{"formula": "spinel CdCr2Se4", "xc": "vdW-DF-cx", "a [Å]": 10.730, "experiment": "a = 10.755 Å (spinel)"}